| formula | space group | theory | remark | energy relative to the composition-weighted average of ScRh2PtB and ScRh2CuB in their P4/mmm forms [meV per atom] |
|---|---|---|---|---|
| B2CuPtRh4Sc2 | I4/mmm, tetragonal | HSE06 | doubtful: the cell and its end members may not have kept one structure | 20.36 |